DFT results

HSE run on Y6RuSb2 (P-62m), neutral Y vacancy (12-fold site), 27-atom cell finished: density of states N(E) averaged over approximately EF ± 0.4 eV = 0.665 states/eV per atom
HSE run on Ni5GeS2 (No. 139) finished: density of states N(E) averaged over approximately EF ± 0.4 eV = 0.410 states/eV per atom
r²SCAN run on Hf6InN (No. 148), neutral N vacancy, simulation box of 32 atoms finished: density of states N(E) averaged over approximately EF ± 0.4 eV = 0.772 states/eV per atom
HISS run on Ti3Ge (No. 223), neutral Ti vacancy, simulation box of 32 atoms finished: density of states N(E) averaged over approximately EF ± 0.4 eV = 0.836 states/eV per atom
GGA-PBEsol run on NbNi2 (No. 194) finished: density of states N(E) averaged over approximately EF ± 0.4 eV = 1.337 states/eV per atom
r²SCAN run on Mg5Au3 (No. 140), Au-site Zn (next to 10 Mg), 5.56% Zn substitution finished: density of states N(E) averaged over approximately EF ± 0.4 eV = 0.246 states/eV per atom
HSE run on VPt6Pd (No. 123), neutral Pt vacancy (next to 2 Pd, 8 Pt and 2 V), simulation box of 32 atoms finished: density of states N(E) averaged over approximately EF ± 0.4 eV = 0.646 states/eV per atom
DFT-LDA run on ZrMo2VS8 (No. 25), S-site Cl (next to 2 Mo and 1 V), 1 of 16 replaced finished: density of states N(E) averaged over approximately EF ± 0.4 eV = 0.463 states/eV per atom
rVV10 run on WOBr2I2 (No. 12), Br-site Se, 1 of 10 replaced finished: density of states N(E) averaged over approximately EF ± 0.4 eV = 0.372 states/eV per atom
MS0 run on Sr3Ni4Sb4 (I-42m), La substituting for Sr, 1 in 9 finished: density of states N(E) averaged over approximately EF ± 0.4 eV = 0.592 states/eV per atom
HSE run on W5Mo7 (No. 10), neutral Mo vacancy (site 2 of 4), simulation box of 24 atoms finished: density of states N(E) averaged over approximately EF ± 0.4 eV = 0.432 states/eV per atom
r2SCAN+rVV10 run on V3Ni5 (No. 55), vanadium-site Zr (next to 8 Ni and 4 V), 1 of 12 replaced finished: density of states N(E) averaged over approximately EF ± 0.4 eV = 1.004 states/eV per atom